Simulation summary

DFT (r2SCAN) gives PtAuZn4 (C2/m) a reflectivity at 450 nm of 71 %, a reflectivity at 550 nm of 77 %, a reflectivity at 633 nm of 76 % and a reflectivity at 650 nm of 77 %. DFT (r2SCAN) gives Zr3Ru2Rh (P4/mmm, No. 123) a reflectivity at 450 nm of 45 %, a reflectivity at 550 nm of 45 %, a reflectivity at 633 nm of 51 % and a reflectivity at 650 nm of 52 %.